First-principles data

| crystal | space group | system | theory | remark | initial-state Be 1s binding-energy shift with respect to the Be_Ga defect with charge -1 [eV] | Be 1s XPS shift due to final-state effects (referenced to beryllium substituting for gallium in the -1 charge state) [eV] |
|---|---|---|---|---|---|---|
| wurtzite GaN | P63mc | Be on Ga's site next to interstitial Li, charge 0, atom: Be with 4 N at 1.70 to 1.97 Å and 1 Li at 2.10 Å, part of the defect | r²SCAN ΔSCF | such values missed their lab check, which had only other elements; functionals differ on Be's initial-state shifts | 0.70 | -0.01 |